Computed values

According to r2SCAN, C3NbTaTi (P-3m1, #164) has an electronic density of states near the Fermi level (within about 0.4 eV) of 0.306 states/eV per atom.